First-principles data

Task: estimate the r2SCAN+rVV10//rev-vdW-DF2 result for CH3CH2C adsorbed on Ni-terminated δ-Ni2Si(100) (axes b < a < c) (remark: the same calculation in rev-vdW-DF2 missed its lab check).
Answer: E_f (vs. CH4(g), H2(g)) 2.62 eV